Calculated properties

Crystal, Symmetry, System, Method, Remark, Result
monoclinic MoBa3O6, C2/m, -, PBEsol, -, hole eff. mass (directional harmonic avg.) 1.772 mₑ; G_H 21.70 GPa; VRH Young's modulus 60.64 GPa; Poisson's ratio (Voigt–Reuss–Hill average) 0.397; longitudinal wave velocity of the polycrystalline aggregate 4.570 km/s
orthorhombic Al4Ga2Sb3As3, Pmm2, -, PBEsol, -, hole eff. mass (directional harmonic avg.) 0.146 mₑ; G_H 33.83 GPa; VRH Young's modulus 85.58 GPa; Poisson's ratio (Voigt–Reuss–Hill average) 0.265; estimated Vickers hardness (empirical correlation) 5.108 GPa
LiTlSSe, Cc, -, r2SCAN, -, hole eff. mass (directional harmonic avg.) 0.458 mₑ
orthorhombic CdBaF4, Cmc2_1, -, r2SCAN, -, hole eff. mass (directional harmonic avg.) 1.990 mₑ
ScAgO2, P63/mmc, -1% biaxial strain in the (0001) plane, r2SCAN, -, hole eff. mass (directional harmonic avg.) 1.413 mₑ; strain-induced change in total energy 2.603 meV/atom; average in-plane stress (tensile positive) -2.588 GPa
Cd5MgSTe5, P3m1, -, PBEsol, -, hole eff. mass (directional harmonic avg.) 0.203 mₑ; G_H 13.22 GPa; VRH Young's modulus 35.89 GPa; stiffness matrix element C11 60.37 GPa; stiffness matrix element C12 34.62 GPa
orthorhombic AuLaBaS3, Cmcm, -, r2SCAN, -, hole eff. mass (directional harmonic avg.) 0.646 mₑ
Mg2Si2PSb3, C2, -, PBEsol, -, hole eff. mass (directional harmonic avg.) 0.199 mₑ; G_H 21.30 GPa; VRH Young's modulus 56.22 GPa; frequency of the highest optical mode at Γ in the computed cell 434.5 cm-1; Poisson's ratio (Voigt–Reuss–Hill average) 0.320; longitudinal wave velocity of the polycrystalline aggregate 4.585 km/s
In2TeS, Pmn21, -, PBEsol, -, hole eff. mass (directional harmonic avg.) 0.467 mₑ; G_H 17.24 GPa; VRH Young's modulus 43.12 GPa; frequency of the highest optical mode at Γ in the computed cell 282.3 cm-1; Poisson's ratio (Voigt–Reuss–Hill average) 0.250; longitudinal wave velocity of the polycrystalline aggregate 2.965 km/s
rhombohedral ScCa2IO6, R3, -, PBEsol, doubtful, hole eff. mass (directional harmonic avg.) 1.337 mₑ
tetragonal Sr3BaS4, P4/mmm, -, MGGAC, -, hole eff. mass (directional harmonic avg.) 0.644 mₑ
trigonal CdScKF6, P312, -, LDA, doubtful, hole eff. mass (directional harmonic avg.) 6.156 mₑ